Computed values

monoclinic HfO2 in P21/c, F on O's site next to Ti on Hf's site, charge 0, spin 1/2, on the O site with 3 Hf at a mean 2.08 Å, about C1 symmetry, nucleus: O with 1 Ti at 2.00 Å and 2 Hf at 2.04 to 2.11 Å, 2.0 Å from the atom with the most spin; r2SCAN on HSE06 geometries; quadrupole coupling eQVzz/h of ¹⁷O: -0.91 MHz; net spin on the atom (in its Voronoi cell): 0.003 electrons